First-principles data

formula & symmetry & theory & remark & result \\
\hline
zavaritskite (BiOF) & - & r2SCAN + SOC & - & spin-orbit-induced spin splitting in the valence band 0.00 meV; valence-band spin-splitting strength α$_v$ 0.00 eV Å; spin splitting of the conduction band 0.00 meV; SOC-induced spin-splitting parameter α (conduction band) 0.00 eV Å \\
BaIn$_3$Sn$_2$ & No. 12 & DFT (r2SCAN) & - & free-carrier plasma frequency 3.32 eV; root mean square (RMS) electron velocity on the Fermi surface 6.24 ×10⁵ m/s; electrical resistivity times electron MFP 29.7 ×10⁻¹⁶ Ω m²; lowest Drude plasma frequency 2.32 eV; largest principal value of ω$_p$ 4.36 eV; ρ$_{0λ}$ along the best axis 18.8 ×10⁻¹⁶ Ω m² \\
TlRu(SO$_4$)$_2$ & No. 148 & r2SCAN shifted to the HSE06 gap & - & static index of refraction (electronic only) 1.85; ε$_{inf}$ 3.41; 589 nm refractive index 1.89; long-wavelength birefringence 0.021; birefringence at 589 nm 0.034; lowest photon energy with direct absorption coefficient α$_{dir}$ ≥ 1 μm⁻¹ 2.74 eV \\
MnZr$_2$Se$_4$ & No. 12 & DFT (r2SCAN) & - & resistivity–mean free path product along the worst axis 79.3 ×10⁻¹⁶ Ω m² \\
Hf4MnPd & P4/mmm & DFT (r2SCAN) & - & unscreened intraband plasma energy 3.79 eV; minimum Drude plasma frequency over polarization directions 2.93 eV; energy of the lowest plasmon mode 16.04 eV; quasi-static Q$_{LSPR}$ (−ε$_1$/ε$_2$) at 633 nm 0.06; total solar absorptance of an opaque surface 42 %; T$_{lum}$ (film thickness 10 nm) 23 % \\
Cs$_2$CaYbP$_2$ & No. 115 & r2SCAN+rVV10 & - & ε$_1$ at 633 nm 6.2; optical dielectric constant (imaginary part, 633 nm) 0.67 \\
V$_6$PdSi & No. 200 & DFT (r2SCAN) & metallic, and in good metals electrons carry most of the heat & B/G ratio 2.24; longitudinal elastic wave velocity (v$_l$) 6.90 km s⁻¹; transverse elastic wave velocity v$_t$ 3.65 km s⁻¹; mean sound velocity v$_m$ 4.08 km s⁻¹; θ$_{Debye}$ 513 K; minimum lattice thermal conductivity 1.4 W m⁻¹ K⁻¹ \\
MgTiAuZn & No. 216 & DFT (r2SCAN) & - & free-carrier plasma frequency 4.20 eV; root mean square (RMS) electron velocity on the Fermi surface 4.61 ×10⁵ m/s; electrical resistivity times electron MFP 13.4 ×10⁻¹⁶ Ω m² \\